{"formula": "AgGaSi2P4", "sg": "I-4", "xc": "r2SCAN+rVV10", "magnetization M [μ_B/atom]": 0.00}
{"formula": "CdPo", "sg": "F-43m", "xc": "r²SCAN", "calculated density [g/cm^3]": 6.93, "energy above the convex hull of competing phases [meV per atom]": -220, "cohesion energy [eV per atom]": 1.99, "lab value": "density = 7.2 g/cm³ (sphalerite)"}